Calculated properties

single Ru atom on unsupported pristine monolayer hexagonal BN at 4% equibiaxial tensile strain, where it lands by r2SCAN+rVV10 (remark: this method missed its lab check) -> distance from the sheet's mid-plane 1.73 Å
Ca adatom on free-standing monovacancy graphene (one C atom missing), at the transition state for passing through by r2SCAN+rVV10 -> distance from the sheet's mid-plane 0.18 Å, Bader charge of Ca 1.33 e, Hirshfeld moment of Ca 0.01 μB, net spin moment 0 μB, shortest Ca-C distance 2.01 Å, deformation energy of the sheet 4.72 eV
lone W atom on a substrate-free pristine 1T-TiS₂ single layer, at the transition state for passing through by r2SCAN+rVV10 -> distance from the sheet's mid-plane 0.73 Å, Bader charge of W 1.19 e, Hirshfeld moment of W 0.03 μB, net spin moment 1.98 μB, shortest W-S distance 2.19 Å, shortest W-Ti distance 2.62 Å
single Mg atom on freestanding graphene with a four-atom vacancy (one C atom and its three neighbours missing), where it lands by r2SCAN+rVV10 (remark: this method missed its lab check) -> distance from the sheet's mid-plane 0.32 Å
one Cs atom on free-standing pristine monolayer 1H-MoTe2, at the transition state for passing through by r2SCAN+rVV10 -> distance from the sheet's mid-plane 1.15 Å, Bader charge of Cs 0.54 e, Hirshfeld moment of Cs 0.03 μB, net spin moment 1 μB, shortest Cs-Mo distance 2.75 Å, shortest Cs-Te distance 2.90 Å
Cr adatom on free-standing DV-graphene with 4 rim C atoms exchanged for O, at its deepest site by r2SCAN+rVV10 -> distance from the sheet's mid-plane 0.08 Å, Bader charge of Cr 1.30 e, Hirshfeld moment of Cr 3.48 μB, net spin moment 4 μB, shortest Cr-O distance 1.86 Å, shortest Cr-C distance 1.99 Å
one Au atom on free-standing monolayer 1H-NbS2 with two S vacancies, one in each face and as close as they can be, where it lands by rev-vdW-DF2 (remark: the same calculation in r2SCAN+rVV10 missed its lab check) -> distance from the sheet's mid-plane 1.62 Å
single K atom on freestanding pristine monolayer MoS₂ in the 1H phase, where it lands by r2SCAN+rVV10 (remark: this method missed its lab check) -> distance from the sheet's mid-plane 4.03 Å